First-principles data

HSE06, on the structure from r2SCAN+rVV10, of the electrons alone predicts that BiKNa2 [Fm-3m, #225] has a refractive index in HSE06 of 3.050 and a birefringence in HSE06 of 0.000.